First-principles data

Si (elemental silicon), substitutional bismuth dopant adjacent to a substitutional tellurium dopant, charge 0, spin 1/2, about C3v symmetry, nucleus: Si with 4 Si at 2.36 Å, 4.48 Å from the atom with the most spin, mean of 3 alike, the higher in isotropic coupling's size of 2 such by PBEsol on HSE06 geometries (remark: probably depends on the cell's size) -> spin density integrated over the atom's Voronoi cell 0.003 electrons
4H-carborundum, substitutional phosphorus impurity at the silicon site adjacent to a substitutional vanadium impurity at the silicon site, 4H polytype, charge 0, spin 1, on the quasi-cubic site of Si and the quasi-cubic site of Si, about C1 symmetry, nucleus: P with 4 C at 1.76 to 1.83 Å, part of the defect, 3.11 Å from the atom with the most spin by r2SCAN on HSE06 geometries -> spin density integrated over the atom's Voronoi cell 0.015 electrons